First-principles data

bare zinc-blende ZnS(110), recoil ejection of S from the surface, kick along the outward normal to the S atom, which has 4 S-Zn bonds to the surface and lies 2.05 Å below the highest atom, 1.22 nm² cell at 0 K; DFT-r2SCAN (remark: on a coarse k-mesh that may miss the band edges); calculated slab band gap before the recoil 3.64 eV